* hafnium silicon selenide (HfSiSe) [P4/nmm], relaxed using the r2SCAN functional: r²SCAN + spin-orbit coupling product ρλ of resistivity and mean free path (constant mean free path, along a) 23.4 ×10⁻¹⁶ Ω m², product ρλ of resistivity and mean free path (constant mean free path, along c) 165 ×10⁻¹⁶ Ω m², product ρλ of resistivity and mean free path (constant mean free path, from the conductivity's mean over directions) 32.7 ×10⁻¹⁶ Ω m²
* OH/H2O-terminated AlN(0001) (3:1 ratio, all surface Al atoms capped), band of the wag of OH2 bonded to Al (the higher in wavenumber of 2 such; 2 modes per cell), lateral cell size 1.0 nm²: rev-vdW-DF2 (remark: the slab has an unscreened polarization field) harmonic wavenumber (intensity-weighted mean) 1057 cm-1